DFT results

GGA-PBEsol run on CaCo4P2 (space group No. 136), Y_{Ca}, 1 in 4 finished: mean density of states in a window of roughly ±0.4 eV centred on EF = 0.970 states/eV per atom
r²SCAN run on NbMo2Pt (space group No. 131), V_{Mo} (q = 0), 32-atom cell finished: mean density of states in a window of roughly ±0.4 eV centred on EF = 1.015 states/eV per atom
GGA-PBEsol run on Sc6CoTe2 (space group No. 189), Te_{Sc} (q = 0) (13-fold site), 27-atom cell finished: mean density of states in a window of roughly ±0.4 eV centred on EF = 1.023 states/eV per atom
SG4 run on Ba2WInO6 (space group No. 225) finished: mean density of states in a window of roughly ±0.4 eV centred on EF = 0.579 states/eV per atom
GGA-PBEsol run on Ti4Ga5Sn (space group No. 83), Ge_{Ga} (next to 5 Ga, 1 Sn and 6 Ti), 1 in 15 finished: mean density of states in a window of roughly ±0.4 eV centred on EF = 0.541 states/eV per atom
HSEsol run on Ni4Cu3Al (space group No. 25) finished: mean density of states in a window of roughly ±0.4 eV centred on EF = 0.467 states/eV per atom
r²SCAN+SOC run on Ta2Nb2W7Mo (space group No. 156) finished: mean density of states in a window of roughly ±0.4 eV centred on EF = 0.464 states/eV per atom
HSE run on Fe5B2Si (space group I4/mcm), Pt substituting for Si, 1 in 4 finished: mean density of states in a window of roughly ±0.4 eV centred on EF = 0.271 states/eV per atom, spin polarization ratio near the Fermi energy = -23.05 %, total magnetization of the cell = 55.31 μB, largest on-site spin moment = 3.079 μB
BEEF-vdW run on AgInSe2 (space group No. 166) finished: mean density of states in a window of roughly ±0.4 eV centred on EF = 0.345 states/eV per atom
HSE run on ScCoAl5 (space group No. 123) finished: mean density of states in a window of roughly ±0.4 eV centred on EF = 0.255 states/eV per atom
GGA-PBEsol run on MnPdCu4 (space group No. 216), V_{Cu} (q = 0), 24-atom cell finished: mean density of states in a window of roughly ±0.4 eV centred on EF = 0.473 states/eV per atom, spin polarization ratio near the Fermi energy = -21.64 %, total magnetization of the cell = 16.6 μB, largest on-site spin moment = 3.955 μB
LDA run on Ga2SnBi2 (space group I4/mmm) finished: mean density of states in a window of roughly ±0.4 eV centred on EF = 0.532 states/eV per atom